When decohesion at a (111) layer of gallium atoms substituting for iridium in Ir (iridium) in Fm-3m (Ga areal density 3.91 nm⁻², i.e. 1 per 4 in-plane primitive cells, uncharged cell, interlayer spacing 2.22 Å at the cut) is calculated with PBEsol on rescaled r2SCAN geometries (remark: not checked against measurements), the relaxed work of separation (both faces together) is 4.93 J/m².
We ran RPBE on rescaled r2SCAN geometries on decohesion at a (100) layer of palladium atoms substituting for copper in Cu (copper) in Fm-3m (Pd areal density 3.92 nm⁻², i.e. 1 per 4 in-plane primitive cells, uncharged cell, interlayer spacing 1.79 Å at the cut) (remark: not checked against measurements) and found that its relaxed work of separation (both faces together) is 2.47 J/m².